Formula	Functional	Remark	log10 of the forward rate constant in s⁻¹ at 200 °C	log10 of the forward rate constant in s⁻¹ at 300 °C	log10 of the forward rate constant in s⁻¹ at 400 °C	Common logarithm of the rate constant of the back reaction in s⁻¹ per site, at 300 °C and unit coverages
the reaction CH3CH* → CH3* + CH* on Mo(110)	harmonic transition-state theory on r2SCAN+rVV10//rev-vdW-DF2	the same calculation in rev-vdW-DF2 missed its lab check on barriers	3.2	5.0	6.3	-4.3
dissociation of adsorbed RuCl(CO) into adsorbed Ru(CO) and Cl on Ru(0001)	harmonic transition-state theory on rev-vdW-DF2	this method missed its lab check on barriers	8.8	9.4	9.9	10.6